Calculated properties

* Ti4CN3 (space group Pm-3m), -0.5% strain applied along the [110] axis: GFN1-xTB (tight binding) strain energy per atom 0.136 meV/atom, σ_uniaxial (tensile > 0) -1.521 GPa
* TaNbFe4In2 (space group R-3m), -1.2% biaxial strain in the (0001) plane: revPBE strain energy per atom 5.134 meV/atom, avg. in-plane stress (+ = tension) -4.456 GPa
* Ba2Si3Ge (space group Imm2), +3% strain applied along the [010] axis: PET-OMat-S (machine-learned potential) strain energy per atom 3.253 meV/atom, σ_uniaxial (tensile > 0) 1.347 GPa
* Ga4AsSb3 (space group Amm2), -0.5% strain applied along the [010] axis: DFT-PBE strain energy per atom 0.179 meV/atom, σ_uniaxial (tensile > 0) -0.403 GPa
* zinc-blende gallium(III) arsenide, -0.75% (001) biaxial strain: GFN1-xTB (tight binding) strain energy per atom 0.702 meV/atom, avg. in-plane stress (+ = tension) -0.628 GPa
* TiZr2HfO8 (space group Pm), +2.4% (001) biaxial strain: DFT-PBEsol strain energy per atom 7.999 meV/atom, avg. in-plane stress (+ = tension) 4.788 GPa
* Ni5PtMn2 (space group Cmmm), -1% strain applied along the [100] axis: PET-OMat-S (machine-learned potential) strain energy per atom 0.542 meV/atom, σ_uniaxial (tensile > 0) -1.435 GPa
* GaAlSc4N6 (space group P4/nmm), -1.5% (100) biaxial strain: PET-OMAD-S (machine-learned potential) strain energy per atom 7.544 meV/atom, avg. in-plane stress (+ = tension) -7.775 GPa
* hexagonal graphite (carbon), +1% (0001) biaxial strain: r2SCAN+rVV10 strain energy per atom 6.873 meV/atom, avg. in-plane stress (+ = tension) 12.34 GPa
* ZnCu2Ni (space group P4/mmm), +3% strain applied along the [001] axis: PET-OMAD-S (machine-learned potential) strain energy per atom 3.817 meV/atom, σ_uniaxial (tensile > 0) 3.657 GPa
* SiGe (space group Pmm2), -1.5% biaxial strain in the (001) plane: DFT (LDA) strain energy per atom 4.746 meV/atom, avg. in-plane stress (+ = tension) -2.448 GPa
* B2 cesium chloride, -0.75% (111) biaxial strain: DFT (r2SCAN) strain energy per atom 0.596 meV/atom, avg. in-plane stress (+ = tension) -0.257 GPa
* TiW (space group Cmmm), +1.2% uniaxial strain along [001]: EAM (force field) strain energy per atom 1.913 meV/atom, σ_uniaxial (tensile > 0) 2.999 GPa
* Pb2ZrTiO6 (space group I4/m), +1.6% biaxial strain in the (001) plane: PET-OMat-S (machine-learned potential) strain energy per atom 5.402 meV/atom, avg. in-plane stress (+ = tension) 3.957 GPa
* SnSiGe2 (space group P3m1), +2% (0001) biaxial strain: GFN1-xTB (tight binding) strain energy per atom 7.490 meV/atom, avg. in-plane stress (+ = tension) 2.286 GPa
* CuLi3B4C4 (space group P2/m), -1.5% strain applied along the [001] axis: DFT-PBE strain energy per atom 0.524 meV/atom, σ_uniaxial (tensile > 0) -1.195 GPa
* SnHfPb2O6 (space group Pmm2), +1.2% (001) biaxial strain: DFT-PBEsol strain energy per atom 3.225 meV/atom, avg. in-plane stress (+ = tension) 3.322 GPa
* Zn3Pb2P2O2 (space group I4/mmm), -3.6% strain along the [100] axis, no transverse cell relaxation: PBE+D3(BJ) strain energy per atom 12.35 meV/atom, σ_uniaxial (tensile > 0) -6.921 GPa
* NbTaN2 (space group C2/m), sheared by +3% between the [001] and [010] axes: PET-OMat-S (machine-learned potential) strain energy per atom 4.205 meV/atom, shear stress σs 4.057 GPa
* SnCdF6 (space group R-3), +1.5% (0001) biaxial strain: DFT-PBE strain energy per atom 0.321 meV/atom, avg. in-plane stress (+ = tension) 0.203 GPa
* Sn4S5Se3, sheet, in-plane uniaxial ε = +1%, ⊥ shortest lattice translation, other dimensions kept constant: DFT (LDA) strain energy per atom 0.710 meV/atom, 2D uniaxial stress σ (positive in tension) 0.719 N/m
* β-pyrochlore Os2CsO6, +3% (001) biaxial strain: PET-OMAD-S (machine-learned potential) strain energy per atom 19.50 meV/atom, avg. in-plane stress (+ = tension) 6.861 GPa
* Cu3AsS4 (space group Pmn21), +1.5% biaxial strain in the (001) plane: PET-OMat-S (machine-learned potential) strain energy per atom 4.024 meV/atom, avg. in-plane stress (+ = tension) 2.264 GPa
* double perovskite RuLa2LiO6, -1.5% (010) biaxial strain: PET-OMat-S (machine-learned potential) strain energy per atom 3.073 meV/atom, avg. in-plane stress (+ = tension) -2.705 GPa